DFT results

compound & space group & functional & result & experiment \\
\hline
monoclinic RbBiF₄ (rubidium bismuth fluoride) & No. 11 & r2SCAN meta-GGA & crystal density 6.36 g/cc; energy relative to the most stable decomposition products 23 meV atom⁻¹; atomisation energy per atom 3.84 eV atom⁻¹ & RbBiF4 (Fm-3m): density 6.3 g/cm³ \\
CeCo4B4-type ErRh₄B₄ & - & r2SCAN meta-GGA & crystal density 9.97 g/cc; energy relative to the most stable decomposition products 16 meV atom⁻¹; electronic DOS g(EF) 0.46 per eV per atom & - \\
monoclinic CaP₂SO₉ & No. 4 & r2SCAN meta-GGA & crystal density 2.69 g/cc; energy relative to the most stable decomposition products 40 meV atom⁻¹; atomisation energy per atom 5.10 eV atom⁻¹ & - \\
La6InN3 & Amm2 & DFT (PBE) & crystal density 6.64 g/cc; energy relative to the most stable decomposition products 28 meV atom⁻¹; atomisation energy per atom 5.28 eV atom⁻¹; electronic DOS g(EF) 0.75 per eV per atom & - \\